First-principles data

compound  space group  functional  lowest optical phonon at the zone centre (negative if imaginary) [cm⁻¹]
Ag2Au3  P4/m  PBEsol  70.49
RhTi7  Immm  MACE-MPA-0 (machine-learned potential)  57.52